First-principles data

F⁻ formation from gas-phase TiF2Cl2⁻ by neutral loss of TiFCl2
functional: ωB97M-V//ωB97X-D3(BJ)
remark: not checked against measurements
fragmentation energy at 0 K: 4.66 eV

gas-phase dissociation ZrCl2(NEt2)⁻ → ZrCl(NEt2)⁻ + Cl
functional: ωB97M-V//ωB97X-D3(BJ)
remark: not checked against measurements
fragmentation energy at 0 K: 5.40 eV

the gas-phase dissociation Nb(O)Me2⁻ → Nb(O)Me⁻ + CH3
functional: ωB97M-V//ωB97X-D3(BJ)
remark: not checked against measurements; a ground state's spin is unsure
fragmentation energy at 0 K: 3.05 eV

gas-phase dissociation CF2ClCF2Cl⁺ (much stretched) → CF2ClCFCl⁺ + F, parent molecule: 1,2-dichlorotetrafluoroethane
functional: ωB97M-V//ωB97X-D3(BJ)
remark: not checked against measurements; DFT may falsely share the charge between the ion's pieces
fragmentation energy at 0 K: 2.14 eV

unimolecular decomposition WClBr3⁻ → Br + WClBr2⁻ in vacuum
functional: ωB97M-V//ωB97X-D3(BJ)
remark: not checked against measurements
fragmentation energy at 0 K: 3.52 eV

gas-phase dissociation MoMeCl2⁺ → MoMeCl⁺ + Cl
functional: ωB97M-V//ωB97X-D3(BJ)
remark: not checked against measurements
fragmentation energy at 0 K: 3.59 eV

gas-phase dissociation Ru(CO)3(PMe3)⁻ → Ru(CO)3⁻ + PMe3
functional: ωB97M-V//ωB97X-D3(BJ)
remark: not checked against measurements
fragmentation energy at 0 K: 1.59 eV

gas-phase dissociation RhCp(PF3)⁺ → RhCp⁺ + PF3
functional: ωB97M-V//ωB97X-D3(BJ)
remark: not checked against measurements
fragmentation energy at 0 K: 1.53 eV